First-principles data

RPA@r2SCAN run on ScGe2SbSe4S (Cm) (remark: doubtful: the cell and its end members may not have kept one structure) finished: mixing energy relative to ScGe2SbSe5 and ScGe2SbS5 in the Cm structure = 2.349 meV per atom